Computed values

cubic LiMn2Te4 (space group Fd-3m, No. 227), FM state by LDA (remark: doubtful: the average over energy may be far from the value at the Fermi level itself, and can even change the other way) => spin polarisation near the Fermi level 11.60 %